Computed values

Formula, Symmetry, Case, Method, Result
pyrophyllite dehydroxylate (Al2Si4O11), -, -, MACE-MPA-0+D3(BJ) (machine-learned potential), lowest zone-center optical phonon frequency (negative if imaginary) 81.24 1/cm
Ag3Ga2, P-3m1, -, PET-OMat-S (machine-learned potential), lowest zone-center optical phonon frequency (negative if imaginary) 39.68 1/cm
Cs3RbBr4, Cmmm, +3% strain applied along the [001] axis, PBEsol, lowest zone-center optical phonon frequency (negative if imaginary) 23.63 1/cm; mean high-frequency relative permittivity 2.630; directionally averaged long-wavelength refractive index 1.622
lithium thiogallate (LiGaS2), I-42d, -, BEEF-vdW, lowest zone-center optical phonon frequency (negative if imaginary) 67.39 1/cm